When the N-S pair (interstitial N and S on Ru's site) in Ru (P63/mmc) (96-site supercell) is calculated with RPBE on rescaled r2SCAN geometries (remark: not checked against measurements; the interaction reaches far, so further shells and periodic images may matter; only an order of magnitude, with no vibrational entropy), the log10 of the equilibrium association constant K = [XY]/([X][Y]) in dilute solution at 100 °C (pair and free-solute concentrations per host atom) is 12.9 and the log10 of the equilibrium association constant K = [XY]/([X][Y]) in dilute solution at 400 °C (pair and free-solute concentrations per host atom) is 7.3. We ran PBEsol on rescaled r2SCAN geometries on a pair of substitutional Zr and F atoms on the Cu sublattice of copper (No. 225) (supercell size: 108 sites) (remark: not checked against measurements; the interaction reaches far, so further shells and periodic images may matter; only an order of magnitude, with no vibrational entropy) and found that its log10 of the equilibrium association constant K = [XY]/([X][Y]) in dilute solution at 100 °C (pair and free-solute concentrations per host atom) is 12.8 and its log10 of the equilibrium association constant K = [XY]/([X][Y]) in dilute solution at 400 °C (pair and free-solute concentrations per host atom) is 7.1.